First-principles data

formula, space group, case, method, result
Rb2H2Te, C2/c, -, HSE06+BSE, E_b^exc of the direct-exciton ground state 0.880 eV; E_opt (first bright exciton) 3.120 eV; BSE refractive index at 589 nm 2.275
BaZnOS, "P63mc, #186", -, AK13, "relative permittivity ε_r (electronic contribution, averaged over directions) 4.114; directionally averaged long-wavelength refractive index 2.028; birefringence Δn (n_e − n_o) -0.183"
KLiF2, R-3m, -, DFT (PBEsol), E_f -2.64 eV/atom
Cu2GeS2Se, "Imm2, #44", -, DFT (PBEsol), average volume per atom 18.9 Å³ per atom
ordered Ba0.5Ca0.5, "P4/mmm, #123", -, HISS, calculated energy band gap 0.00 eV
LiRhSe2, "R3m, #160", -, TASK, hole eff. mass (directional harmonic avg.) 1.536 m_0
Ga3P2As, C222, -, HSE06 hybrid DFT, average volume per atom 21.2 Å³ per atom
ordered LaZnAs0.5P0.5, "C2/m, #12", -, DFT (PBEsol), DOS within ~0.4 eV of E_F 0.376 states/eV per atom; modulus of rigidity (Hill average) 52.91 GPa; Young's modulus (Voigt–Reuss–Hill average) 131.5 GPa; frequency of the highest optical mode at Γ in the computed cell 329.8 cm⁻¹; mixing enthalpy with respect to P63/mmc LaZnAs and P63/mmc LaZnP 3.533 meV atom⁻¹; Poisson's ratio ν_H in the Hill approximation 0.243
ZrMoS3Te, "P3m1, #156", -, HSE06+D3(BJ), total magnetic moment per atom 0.14 μ_B/atom
SrRu2P2, "I4/mmm, #139", -, DFT (PBEsol), average volume per atom 17.7 Å³ per atom
CaClI, "C2/m, #12", -, PBEsol+D3, lowest zone-center optical phonon frequency (negative if imaginary) 37.17 cm⁻¹
IrNi, "R-3m, #166", -, DFT-LDA, average volume per atom 12.2 Å³ per atom
ScHfCu4, "P4/mmm, #123", on the lattice of ScHfAu4, DFT (PBEsol), resistivity ρ at 300 K 36.7 μΩ-cm
BTaO4, "F-43m, #216", -, DFT-LDA, bulk modulus K 144 GPa
ordered Mg0.4Zn0.6S0.8Se0.2, "I-4m2, #119", -, r2SCAN meta-GGA, E_f -1.21 eV/atom
NbSnS2Se2, "P-3m1, #164", +1.2% biaxial strain in the (0001) plane, rVV10, average volume per atom 23.4 Å³ per atom